First-principles data

* 2H-MoTe2 (P63/mmc) containing 1.6×10²¹ cm⁻³ substitutional Br_Te defects (6.25% of Te sites), bulk layered, fixed cell of the undoped crystal (r2SCAN+rVV10), periodic neutral dopants, mirror-only m site, SOC excluded: HSE06 on r²SCAN+rVV10 geometries (remark: not checked against measurements) theoretical intrinsic band gap of the host material 1.181 eV
* H-covered Si(001)-2×1, strained by −3.0% in its plane, neutral N atom on Si's site, 2.22 nm² cell: r²SCAN+rVV10 (remark: includes a rearrangement of the surface) mean length of the N atom's bonds to the host (in the top atomic layer) 1.95 Å, mean length of the N atom's bonds to the host (in the third atomic layer (between the dimer rows)) 1.82 Å, mean length of the N atom's bonds to the host (in the third atomic layer (under a dimer row)) 1.80 Å, mean length of the N atom's bonds to the host (in the fourth atomic layer (between the dimer rows)) 1.83 Å, mean length of the N atom's bonds to the host (in the fourth atomic layer (under a dimer row)) 1.96 Å, mean length of the N atom's bonds to the host (in the sixth atomic layer) 1.83 Å
* Si (silicon) [Fd-3m, no. 227], V substituting for Si at an undissociated 60° dislocation, Burgers vector 1/2⟨110⟩, line along ⟨110⟩, glide plane (111), core structure: glide set, with a 5/7 ring and its core atoms paired along the line, one defect per 15.4 Å of line: r²SCAN (remark: this method missed its lab check; the clean dislocation would itself be charged) defect–dislocation binding energy at midgap E_F, q = 0 at the core and q = -1 in the bulk, positive for attraction 1.24 eV
* dissociation of adsorbed SiH4 into adsorbed SiH3 and adsorbed H on Ni-terminated δ-Ni2Si(100), axes ordered b < a < c, at a CO precoverage of 5.7 nm⁻², simulation cell of 1.05 nm² in the surface plane: harmonic transition-state theory on RPBE//rev-vdW-DF2 (remark: the layer rearranges into a higher form than its reference, and a lower one may exist; no saddle was found on the path) log₁₀(k_−1/s⁻¹), reverse step, per site with θ = 1 for each reacting adsorbate, T = 300 °C 13.1, log10 of the unblocked reaction probability per gas-surface encounter at 300 °C (no blocking by the layer) 0.0
* MoN (molybdenum mononitride) [Pnma, no. 62], point defect Ir_Mo, element-rich limits at μ_i = μ_i(pure element) or where a vacancy formation energy reaches zero, other compounds neglected: PBEsol on r²SCAN geometries (remark: not checked against measurements; the perfect host can distort, which makes this less sure) Ir impurity formation energy in the Mo-rich limit, referenced to bulk Ir 3.30 eV, Ir impurity formation energy in the N-rich limit, referenced to bulk Ir 2.23 eV
* CoSi2 (cobalt disilicide) [Fm-3m, no. 225], Sb on Si's site near Si on Co's site: LAK + defect scattering theory (remark: not checked against measurements; probably only metastable against splitting into two defects) residual resistivity per atomic percent in the dilute limit 9.02 μΩ cm per at.%
* IrSi (iridium monosilicide) [Pnma, no. 62], decohesion between adjacent (010) planes, MnP-type, b < a < c, cleaved between atomic layers 1.63 Å apart, both faces terminated by Ir and Si: r²SCAN (remark: r2SCAN probably overstates the clean faces' magnetism) rigid decohesion energy at an opening of 0.15 Å 0.103 J/m2, rigid decohesion energy at an opening of 0.3 Å 0.364 J/m2, rigid decohesion energy at an opening of 0.45 Å 0.730 J/m2, rigid decohesion energy at an opening of 0.6 Å 1.156 J/m2, rigid decohesion energy at an opening of 0.7 Å 1.454 J/m2, rigid decohesion energy at an opening of 0.8 Å 1.753 J/m2
* Si on Ga's site with added H near the interface of Si3N4 on the polar faces of GaN, interface 1 (Si3N4 on Ga-polar GaN(0001)), 0.8 Å into the GaN: r²SCAN (remark: one site in one model; not checked against measurements) binding energy (positive if bound) relative to interstitial H 4.9 Å into the GaN, Fermi level at the CBM of GaN 1.61 eV
* rutile tin dioxide, F_O–In_Sn pair, charge +1, spin 1/2, about Cs symmetry, nucleus: Sn with 6 O at 2.01 to 2.18 Å, 2.18 Å from the atom with the most spin: r²SCAN on HSE06 geometries site spin magnetisation (Voronoi-cell integration) -0.007 electrons
* reaction Hf(CH3O)(MeCp)2(CH3)(NH)* → Hf(CH3O)(MeCp)2(NH)* + CH3* on Hf/N-terminated HfN(100): harmonic transition-state theory on rev-vdW-DF2 (remark: this method missed its lab check on barriers) log10 k_fwd (s⁻¹) at 200 °C 8.7, log10 k_fwd (s⁻¹) at 300 °C 9.4, log10 k_fwd (s⁻¹) at 400 °C 9.9, log₁₀(k_−1/s⁻¹), reverse step, per site with θ = 1 for each reacting adsorbate, T = 300 °C -0.8
* cubic yttrium oxide, Ge_Y–Ge_Y pair, -2 charge state, on two yttrium sites, one coordinated by 6 O at 2.25 to 2.33 Å and the other by 6 O at 2.28 Å: r²SCAN (remark: such values missed their lab check, which had only other elements) Y 3d binding energy shift relative to defect-free bulk in the initial-state approximation (single atom 4.9 Å from the defect centre) -0.49 eV
* β-Ga2O3 [C2/m], Fe on Ga's site next to Li on Ga's site, charge -2, spin 5/2, on the Ga site with 6 O at a mean 2.00 Å and the Ga site with 6 O at a mean 2.00 Å, about C1 symmetry, nucleus: Fe with 6 O at 1.86 to 2.24 Å, part of the defect and with the most spin: r²SCAN on HSE06 geometries site spin magnetisation (Voronoi-cell integration) 4.165 electrons
* Sr-doped t-HfO2 (P42/nmc) with 3.12% cation substitution, 1.56% charge-compensating and 3.12% uncompensated O vacancies per O site, zero stress, one Hf31SrO61 special quasirandom structure (SQS): GGA-PBEsol (remark: the same calculation in r2SCAN+rVV10 missed its lab check; the tetragonal cell is distorted, and is tetragonal only on average) ε_r^S (static, mean) 29.2, smallest principal value of ε_r^S (static) 22.7, intermediate principal static dielectric constant at constant strain 30.8, highest principal component of the static clamped-strain permittivity 34.1
* clean TiC(100), ordered monolayer of the thiol C6H6S (R-SH → RS* + ½ H2, R = phenyl), 4.29 molecules/nm², 2 per cell: rev-vdW-DF2 (remark: this kind of calculation missed its lab check) monolayer height, measured from the uncoated surface's highest atom to the molecules' highest atom with H omitted 5.4 Å
* amorphous Ga-Zn oxide (Ga:Zn = 1:5), Zn atom (bonded to 5 O; 3.50 Å from the defect) at an O vacancy with one H 2.4 Å away (charge -1; as H on metal; the missing O was bonded to 4 Zn; the metals nearest to the vacant site are Zn at 1.6 Å, Zn at 1.6 Å, Zn at 1.8 Å, Zn at 2.3 Å and Zn at 3.2 Å): r²SCAN (remark: such values missed their lab check; a learned potential made the glass; the structure isn't a minimum in HSE06; it may ionize in a larger cell; metals trap two of the electrons, and in HSE06 such forms are almost never as stable as charge +1) ⁶⁷Zn quadrupole coupling constant (C_Q) 6.7 MHz, electric-field-gradient (EFG) asymmetry η 0.43
* a-InGaZnO4, reaction In-O + H2 → In-H + H-O of one molecule with one In-O bond, at a representative 2.26 Å In–O bond, with the attacked In coordinated by 6 O, and the leaving O by 2 Zn and 2 In at 90°, 99° and 132° to that bond: PBE0-D3(BJ) on r²SCAN+rVV10 geometries (remark: not checked against measurements; a learned potential made the glass; the search is unsure in glasses with a metal) initial-state energy (molecule next to the bond) referenced to the free gas and the bare glass 0.85 eV
* YAG (Y3Al5O12) [Ia-3d], Ce on Y's site: r²SCAN nearest-neighbour distance d_NN of Ce (neighbour: O), charge -1 2.41 Å, off-center displacement of Ce (charge state -1) 0.01 Å
* beta-Si3N4 [P63/m], Sr on Si's site, charge -2, Sr relaxed off the site, like an interstitial beside a vacancy, no free-carrier scattering, 1e20 defects/cm³, averaged over directions: HSE06 (partly with r²SCAN force constants) + T-matrix and Boltzmann transport (remark: the same calculation in r2SCAN missed its lab check on dopants that give free carriers; the defect's scattering is probably a little low; this method makes the pure crystal's conductivity far too high) κ_lat at 300 K with boundary scattering (L = 20 nm) 15.2 W/m·K, κ_lat at 300 K with boundary scattering (L = 100 nm) 26.2 W/m·K, κ_lat at 300 K with boundary scattering (L = 1000 nm) 40.0 W/m·K
* tetragonal (P42/nmc) HfO2 with Tb on 18.8% of the cation sites and compensating vacancies on 4.69% of the O sites, stress-free, one quasi-random Hf26Tb6O61 cell: r²SCAN (remark: not checked against measurements; the tetragonal cell is distorted, and is tetragonal only on average; nearer to cubic than to tetragonal) smallest pseudocubic lattice constant 5.136 Å, middle pseudocubic lattice parameter 5.143 Å, longest edge of the pseudocubic cell 5.151 Å
* monoclinic HfO2:Se (P21/c, Se on 3.12% of anion sites), fully relaxed Hf32O62Se2 supercell: GGA-PBEsol (remark: not checked against measurements) theoretical E_gap (counting any defect levels) 2.74 eV
* α-cristobalite SiO2(101) with 4.9 single silanols per nm², band of the O-H stretch of weakly hydrogen-bonded OH bonded to Si (the higher in wavenumber of 2 such; 3 modes per cell) at the reacting site before the step O-H* + HfCl4 → O-HfCl3* + HCl, 1.6 nm² cell: GGA-PBEsol (remark: not checked against measurements) out-of-plane IR intensity per cell 4.5 km/mol
* gaseous Al(CH2Ph)Cl2, name: (benzyl)dichloroaluminium: G0W0@ωB97X-D3(BJ)//ωB97X-D3(BJ) (remark: not checked against measurements) binding energy of the occupied level numbered 20 from the HOMO, degenerate sets counted once 23.7 eV, binding energy of the occupied level numbered 21 from the HOMO, degenerate sets counted once 24.4 eV, binding energy of the occupied level numbered 22 from the HOMO, degenerate sets counted once 25.0 eV, binding energy of the occupied level numbered 23 from the HOMO, degenerate sets counted once 26.7 eV
* loss of one O atom from adsorbed HCOOH to the Ir(111) surface, leaving CHOH* and O*, at a CO precoverage of 3.9 per nm², simulation cell of 1.03 nm² in the surface plane: RPBE//rev-vdW-DF2 (remark: the reactant is unbound in this method, so this means little) barrier height from the adsorbed reactant to the transition state 1.27 eV
* non-crystalline In–Ga–Zn oxide with [In]:[Ga]:[Zn] = 2:3:1, In atom (bonded to 5 O; 2.40 Å from the defect) at an O vacancy (charge +2; the missing O was bonded to 2 In, 1 Ga and 1 Zn; nearest metals In at 2.0 Å, Zn at 2.0 Å, In at 2.4 Å, Ga at 2.6 Å and Ga at 3.6 Å): r²SCAN (remark: not checked against measurements; a learned potential made the glass; without the cell's charged background, about 0.2 eV higher per unit of positive charge; with the core hole its sign may differ) initial-state contribution to the In 1s binding energy shift from the average over In atoms in the defect-free film 0.08 eV, initial-state In 1s core-level shift (CLS) from the same atom's binding energy in the pristine structure 0.01 eV